Q: What does HSE give for the (100) RbMoPO₅Cl surface [P4/nmm, no. 129] (6.5 Å film)?
A: The calculated E_gap is 3.06 eV.

Q: What does HISS give for the (101) La₃Ti₂N₆ surface [I4/mmm, no. 139] (7.7 Å film)?
A: The N(E) within ~0.2 eV of E_F is 0.099 states/eV per atom.